H in vacancy-containing W (c_vac = 10 ppm, T = 500 °C) by PBE with harmonic transition-state theory and trapping => log₁₀ of the permeability Φ in mol/(m·s·Pa^0.5) -14.90